Calculated properties

A Ga atom (neighbours O at 1.84, 1.86, 1.91 and 1.94 Å; nearest metal Ga at 2.81 Å; 4.01 Å from the defect) at an O vacancy holding two H (charge +1; as H2; the missing O was bonded to 1 Ga and 2 Zn; nearest metals Ga at 1.8 Å, Zn at 2.6 Å, Zn at 2.8 Å, In at 3.1 Å and Ga at 3.7 Å) in underdense amorphous InGaZnO4 of density 4.75 g/cm³ was studied in HSE06 on r²SCAN geometries (remark: a learned potential made the glass; the structure isn't a minimum in HSE06; this form is never the stable one in HSE06), where its net s spin on the atom (in its PAW sphere) equals 0.002 electrons, its net p spin on the atom (in its PAW sphere) equals -0.001 electrons and its net d spin on the atom (in its PAW sphere) equals 0.002 electrons.
The (311) surface of Al (Fm-3m) (15.6 Å slab, relaxed in the 1×1 cell, cut between atomic planes 1.20 Å apart) was studied in r2SCAN, where its work function equals 4.2 eV. Measurements on Al (α-Al, fcc, Fm-3m) find a work function of 4.28 eV.
HfI4 adsorbed on amorphous Al2O3 with 7.2 OH per nm² (1.11 nm² cell, gas at 10 Pa) was studied in transition-state theory on ωB97M-V//r²SCAN+rVV10 (remark: not checked against measurements; includes a surface proton's move; one patch of a glass that a learned potential made; the slab has a lower form), where its log10 of the equilibrium fractional coverage by the intact molecule, ignoring reactions (250 °C) equals 0.0.
Within HSE06//r²SCAN+rVV10, aminated m-HfO2(001) (3.8 bridging NH2/nm², 3.8 bridging OH/nm²) (cell area 1.05 nm²) is found to have a highest occupied level of the slab's upper half (relative to vacuum) of -6.60 eV and a lowest unoccupied level of the slab's upper half (relative to vacuum) of -1.32 eV.
An F atom (in F4Hf; bonded to Hf; one of 3 alike) of reacted HfF4 (turned into ClF4Hf (with Cl from the slab, on Si)) on Si(100)-(2×1), with one Cl on each dimer atom (coverage 0.85 per nm²) was studied in r²SCAN ΔSCF on r²SCAN+rVV10 geometries (remark: its lab check passed, but had no case like this; other products may be lower), where its core-level F 1s binding energy (from the vacuum level of the adsorbate-free surface, calibrated to one measured line) equals 690.27 eV.
Within r2SCAN, a Ga atom (bonded to 4 O; 3.86 Å from the defect) at an O vacancy holding two H (charge +2; as one H on metal and a hydroxyl; the missing O was bonded to 2 Ga and 1 Zn; nearest metals Ga at 1.7 Å, Ga at 2.1 Å, Zn at 2.2 Å, Zn at 3.3 Å and Zn at 3.5 Å) in non-crystalline Ga-Zn oxide of metal composition Ga:Zn = 1:1 (remark: not checked against measurements; a learned potential made the glass; without the cell's charged background, about 0.2 eV higher per unit of positive charge; with the core hole its sign may differ) is found to have an initial-state Ga 1s binding-energy shift (relative to its element's mean in the defect-free film) of 0.26 eV and an initial-state Ga 1s binding-energy shift (relative to the same atom without the defect) of -0.09 eV.
Ga on Pb's site in tetragonal PbTiO3 (P4mm) was studied in DD-RSH-CAM (remark: this method missed its lab check), where its highest stable charge equals 1 e and its lowest stable charge equals -1 e.
a free-standing (110) film of 7 cation layers cut from zinc blende (F-43m) AlN (indices based on a 4.4 × 4.4 × 4.4 Å unit cell, bare surfaces) was studied in HSE06 on r²SCAN+rVV10 geometries (remark: not checked against measurements; the k-mesh can miss a band edge), where its electron affinity (from the bulk band edge, mean of both faces) equals 2.38 eV.
wurtzite AlN alloyed with Li and V at 8.33% and 8.33% of the cation sites, respectively (stress-free, Al40Li4V4N48 SQS supercell, one configuration) was studied in r²SCAN+rVV10 (remark: only r2SCAN+rVV10 found the lowest electronic state), where its volume per cation site equals 21.02 Å³, its c/a ratio equals 1.575 and its mean internal parameter u equals 0.3881.
the three-step Rh(CH2CHCH2)3/SiCl4/H2 thermal ALD process for RhSi on Si-terminated RhSi(011) (MnP type, b < a < c setting) (doses: 10 Pa for 2 s then 100 Pa for 10 s then 100 Pa for 10 s, with 5 s purges) was studied in a mean-field microkinetic model on optB88-vdW//rev-vdW-DF2 (worse than guessing on published processes) (remark: this model missed its lab check; growth from the precursor alone may be false; the precursor already loosens a ligand as it lands; the model has no sink for the precursor's carbon, so any that stays limits growth; self-limited growth, off the film's composition), where its net Rh growth per cycle (100 °C) equals 2.5 atoms/nm², its net Si growth per cycle (100 °C) equals 0.0056 atoms/nm², its net Rh growth per cycle (200 °C) equals 3.4 atoms/nm², its net Si growth per cycle (200 °C) equals 0.00 atoms/nm², its net Rh growth per cycle (300 °C) equals 3.4 atoms/nm² and its net Si growth per cycle (300 °C) equals 0.11 atoms/nm².
gaseous ZnCl(iPr-amd) (name: chloro(N,N'-diisopropylacetamidinato)zinc) was studied in ωB97M-V without VV10//ωB97X-D3(BJ) (remark: not checked against measurements), where its mean static electronic polarizability equals 22.9 Å³.
a coherent epitaxial Fe film on Ru(0001) was studied in r²SCAN+rVV10 (remark: this method missed its lab check on wetting), where its energy per atom to add monolayer 1 from the unstrained bulk metal (negative if it wets) equals 0.10 eV, its energy per atom to add monolayer 2 from the unstrained bulk metal equals -0.04 eV, its energy per atom to add monolayer 3 from the unstrained bulk metal equals 0.15 eV, its change in surface energy from the first monolayer, against the bulk metal equals 0.25 J/m², its binding energy per atom of the first monolayer against free atoms (positive if bound) equals 4.79 eV and its energy per atom to bury the first monolayer under the substrate's top layer equals 0.19 eV.
Within r²SCAN+rVV10, α-PbO2-type TiO2 with 2 Dy for Ti and 1 O vacancy in 8 formula units (lowest arrangement found, stress-free, space group P1) (remark: not checked against measurements; the α-PbO2-type cell is probably only metastable; the α-PbO2-type cell is partly reconstructed; the α-PbO2-type cell's phonons weren't tested) is found to have a shortest lattice constant of 4.702 Å, a middle lattice constant of 5.102 Å, a longest lattice constant of 5.413 Å, a volume per formula unit of 32.36 Å³ and a largest displacement from an ideal site of 0.95 Å.
Within PBEsol, Zr2CuGe4 (Cmcm) (r2SCAN structure, axes c < a < b) is found to have a product ρλ of resistivity and mean free path (constant mean free path, along a) of 17.7 ×10⁻¹⁶ Ω m², a product ρλ of resistivity and mean free path (constant mean free path, along b) of 49.1 ×10⁻¹⁶ Ω m², a product ρλ of resistivity and mean free path (constant mean free path, along c) of 19.6 ×10⁻¹⁶ Ω m² and a product ρλ of resistivity and mean free path (constant mean free path, from the conductivity's mean over directions) of 23.5 ×10⁻¹⁶ Ω m².
paired Al_Hf and V_O at the 180° DW on (010) in o-HfO2 (Pca2_1) (for a complex in the +1 charge state at (0, 0, 0) and (0.25, -0.25, -0.25) of the nonpolar parent cell, 3-fold oxygen site, one complex per 53 Å² of Pbca-like wall, tetragonal distortion inverted, polar layers in registry) was studied in r²SCAN+rVV10, where its shortest bond of Al (at its best place at the wall) equals 1.83 Å, its Bader charge of Al (at its best place at the wall) equals 2.59 e, its shortest bond of Al (in its preferred domain) equals 1.83 Å and its Bader charge of Al (in its preferred domain) equals 2.59 e.
Sn on the Y site (SnY) in YAl3N4 (Cm) (ordered alloy, elemental reference states for all atomic chemical potentials) was studied in HSE06 (remark: a lower state may be missing; a hybrid suits this metal reservoir poorly; not checked against measurements), where its formation energy with Fermi level in mid gap equals 2.17 eV, its most stable charge with Fermi level in mid gap equals 1 e and its formation energy with Fermi level at valence band top (charge +1) equals 0.30 eV.
the reaction BHOC(CF3)(CHC(CF3)(O))* → hfac* + BH* on Ir(211) (hfac: hexafluoroacetylacetonate) was studied in r²SCAN+rVV10//rev-vdW-DF2 (remark: the same calculation in rev-vdW-DF2 missed its lab check), where its activation barrier from the adsorbed reactant equals 0.95 eV.
Within transition-state theory on HSE06-D3(BJ)//r²SCAN+rVV10, the etch step (*Ge)(*GeH)(*Si)Si(OH) + HF(g) + H2O(g) → (*GeH)(*Si)SiF(OH) + *GeH + H2O(g) (HF breaking the Si-Ge back bond, with H2O as the proton's relay) on dimerized Si0.5Ge0.5(100) with OH at the Si end and H at the Ge end of each dimer, on alternating sides of the row (1.22 nm² surface cell, reaction at Si breaking its 2.39 Å bond, initial-state bond distances 1.66 Å (O), 2.36 Å (Si), 2.39 Å (Ge) and 2.47 Å (Ge)) (remark: r2SCAN+rVV10 missed its lab check on barriers; one random arrangement of the alloy) is found to have a log10 of the rate constant of crossing the barrier in s⁻¹ (from the adsorbed state, 25 °C) of -21.1, a log10 of the rate constant of crossing the barrier in s⁻¹ (from the adsorbed state, 250 °C) of -6.6 and a log10 of the rate constant of crossing the barrier in s⁻¹ (from the adsorbed state, 600 °C) of 1.1.
Within rev-vdW-DF2//r²SCAN+rVV10, Me3Ga on the clean (110) face of In0.5Ga0.5As (coverage 0.69 per nm², reacted: split into GaC2H6 (on As) and CH3 (on Ga), 1 Ga-C bond opened) (remark: the same calculation in r2SCAN+rVV10 missed its lab check; the alloy is an ordered stand-in; other products may be lower) is found to have a reactive adsorption energy from the gas (negative if exothermic) of -1.12 eV.
An isolated [100] wire in vacuum, 0.62 nm in diameter, of IrSi (Pnma) (wire stoichiometry Ir6Si6, 12 atoms in the 1D unit cell) was studied in r2SCAN (remark: magnetic here, unlike the bulk, perhaps spuriously), where its mean change in bond length on relaxing from the ideal cut equals -1.9 % and its largest distance between nuclei across the wire equals 4.9 Å.
Within ωB97X-D3(BJ), the gas-phase oxidative addition WCp2 + HCl → WHCp2Cl is found to have a Hirshfeld charge on the W in the product of 0.27 e.
The reaction Cl* + H* → HCl(g) (recombinative desorption) at the two atoms of one dimer (Ge-Cl and Ge-H) on H-passivated Si0.75Ge0.25(001)-2×1, except at the reaction site, pseudomorphic to Si with −1.0% in-plane strain (surface supercell of 2.36 nm²) was studied in r²SCAN+rVV10 (remark: one random arrangement of the alloy), where its zero-point correction to the activation barrier equals -0.06 eV and its zero-point correction to the reaction energy (to the separated products) equals -0.06 eV.
substitutional F at the O site in a-InGaZnO with In:Ga:Zn = 10:1:1 (mean across sites, E_F at CBM, reservoirs ½F2 and ½O2) was studied in DD-PBE0 (remark: a learned potential made the glass; not checked against measurements; the sites that gave a value needn't be typical; some sites trap no further electrons; some of its traps are shallow in r2SCAN, and may ionise in a larger cell), where its formation energy (charge -1) equals 0.60 eV.
surface-bound CH3C(CH2)NCCH2 on silicon-terminated NiSi2(111) was studied in r²SCAN+rVV10//rev-vdW-DF2 (remark: the same calculation in rev-vdW-DF2 missed its lab check on binding energies), where its harmonic free energy of adsorption at 10 Pa (200 °C) equals -1.22 eV, its harmonic free energy of adsorption at 10 Pa (300 °C) equals -0.90 eV and its harmonic free energy of adsorption at 10 Pa (400 °C) equals -0.59 eV.
the reaction CHCCCH* → CHCCC* + H* on Mo(321) was studied in r²SCAN+rVV10//rev-vdW-DF2 (remark: the same calculation in rev-vdW-DF2 missed its lab check), where its activation barrier from the adsorbed reactant equals 0.66 eV and its energy of the transition state relative to the gas-phase reactant equals -5.52 eV.
An interstitial Ru atom (Ru_i) in 3R-MoS2 (R3m) was studied in G₀W₀@r²SCAN + r²SCAN+rVV10 relaxation energies (remark: a lower state may be missing; less sure for a partly filled d or f shell; a charge may not be stable; not converged with the cell's size; not checked against measurements), where its transition level above valence band (+2/+1) equals 0.28 eV and its transition level above valence band (-1/-2) equals 1.25 eV.
Within LDA, wurtzite Al0.67Sc0.33N doped with 16.7% Ga on the cation sites ((0001)-oriented film at +1% biaxial strain, single Al24Sc16Ga8N48 special quasirandom structure) (remark: not checked against measurements) is found to have a longitudinal sound speed along c at open circuit of 7.92 km/s.
An interstitial Ti atom (Ti_i) in cubic diamond (C) (1e20 neutral defects per cm³ at 300 K, in the relaxation time approximation) was studied in PBEsol (partly with r²SCAN force constants) + T-matrix and Boltzmann transport (remark: the same calculation in r2SCAN missed its lab check; from a small supercell, whose images affect the defect strongly), where its phonon frequency (below which 50% of the heat is carried) equals 4.6 THz and its phonon mean free path (below which 50% of the heat is carried) equals 2000 nm.
gaseous Ir(Me-amd)(CO)2 (name: dicarbonyl(N,N'-dimethylacetamidinato)iridium) was studied in ωB97M-V//ωB97X-D3(BJ), where its N 2p share of the orbital emptied by vertical ionization equals 68 %, its Ir 5d share of the orbital emptied by vertical ionization equals 18 %, its H 1s share of the orbital emptied by vertical ionization equals 8 % and its root-mean-square radius of the orbital emptied by vertical ionization equals 1.9 Å.
The reaction Mo(MeCp)(CO)2(NO) → Mo(MeCp)(CO)2* + NO* (Mo(MeCp)(CO)2(NO) = dicarbonyl(methylcyclopentadienyl)(nitrosyl)molybdenum) on pristine (100) surface of TiN (supercell area of 1.16 nm²) was studied in r²SCAN+rVV10 (remark: a structure isn't fully relaxed), where its Bader charge of the reacting Ti atom at the transition state equals 1.95 e, its Bader charge of the reacting Mo atom at the transition state equals 1.47 e and its Bader charge of the reacting N atom at the transition state equals -0.52 e.
Ge on the Al site (GeAl) in YAG (Y3Al5O12) (Wyckoff position 24d, coordinated by 4 O at an average distance of 1.77 Å) was studied in HSE06 (remark: this method missed its lab check), where its highest stable charge equals 1 e and its lowest stable charge equals -1 e.
the reaction AlH(iPr-amd)* → AlH* + iPr-amd* on Al-terminated θ-CuAl2(001) (iPr-amd: N,N'-diisopropylacetamidinate) was studied in r²SCAN+rVV10//rev-vdW-DF2 (remark: this method puts whole depositions too far uphill), where its reaction energy (each species adsorbed separately) equals -0.07 eV.